Simulation summary

| crystal | system | method | remark | quadrupole coupling C_Q of ¹⁷O [MHz] |
|---|---|---|---|---|
| amorphous InGaZnO4 generated with a cooling rate of 3 K/ps | O atom (bonded to 2 In and 2 Ga; to 2 In and 1 Ga without the defect; 3.45 Å from the defect) at an O vacancy (charge +2; the missing O was bonded to 2 Ga and 1 Zn; nearest metals Ga at 1.9 Å, Ga at 2.0 Å, Zn at 2.7 Å, Zn at 2.8 Å and Zn at 3.2 Å) | HSE06 on r²SCAN geometries | such values missed their lab check; a learned potential made the glass | -2.39 |